Simulation summary

Na₂MnGeS₄ (I4̄2m), biaxial ε∥ = -2.4%, (110) plane; PBEsol; out-of-plane strain ε⊥ for the (110) orientation 1.901 %
cristobalite-type GeO₂ (P4₁2₁2), biaxial ε∥ = +0.8%, (110) plane; PBEsol; out-of-plane strain ε⊥ for the (110) orientation -0.489 %
PtAu (P4/mmm), biaxial ε∥ = +1%, (110) plane; PBEsol; out-of-plane strain ε⊥ for the (110) orientation -1.609 %
Sr₃HfTiO₇ (I4mm), biaxial ε∥ = +2%, (110) plane; r2SCAN; out-of-plane strain ε⊥ for the (110) orientation -1.315 %
Ba₂TiSnO₆ (P4/mmm), biaxial ε∥ = -1%, (110) plane; r2SCAN; out-of-plane strain ε⊥ for the (110) orientation 0.706 %
InNaO (P4/mmm), biaxial ε∥ = +2.25%, (110) plane; PBEsol; out-of-plane strain ε⊥ for the (110) orientation -1.248 %
HfTiZr₂O₈ (I4̄2m), biaxial ε∥ = +0.75%, (110) plane; PBE; out-of-plane strain ε⊥ for the (110) orientation -0.984 %
tetragonal PbTiO₃, biaxial ε∥ = +1%, (110) plane; PBEsol; out-of-plane strain ε⊥ for the (110) orientation -0.534 %
ScMn5Sn2C2 (I4/mmm), +0.75% biaxial strain in the (110) plane; PBE; out-of-plane strain ε⊥ for the (110) orientation -0.916 %
KTi2CP (P4mm), -2.25% biaxial strain in the (110) plane; PBEsol; out-of-plane strain ε⊥ for the (110) orientation 0.847 %
HfZr₃O₈ (I4̄2m), biaxial ε∥ = +0.75%, (110) plane; PBEsol; out-of-plane strain ε⊥ for the (110) orientation -0.589 %
B₂NAs (P4̄m2), biaxial ε∥ = -1%, (110) plane; r2SCAN; out-of-plane strain ε⊥ for the (110) orientation 0.517 %
Zn2STe (P-4m2), -2.25% biaxial strain in the (110) plane; PBE; out-of-plane strain ε⊥ for the (110) orientation 2.417 %
SrTiO₃ (P4/mbm), biaxial ε∥ = -1.6%, (110) plane; PBEsol; out-of-plane strain ε⊥ for the (110) orientation 1.000 %
NaTaSO2 (P4/mmm), -1% biaxial strain in the (110) plane; LDA; out-of-plane strain ε⊥ for the (110) orientation 0.683 %
Ti₂NbW₃Al₁₀ (P4mm), biaxial ε∥ = -1.5%, (110) plane; LDA; out-of-plane strain ε⊥ for the (110) orientation 0.708 %